First-principles data

When the gas-phase reaction HfCp(OiPr)3 → HfCp(OH)(OiPr)2 + propene is calculated with ωB97M(2)//PBE0-D3(BJ) (remark: not checked against measurements), the single-step barrier height in enthalpy at 298 K is 261.7 kJ mol⁻¹.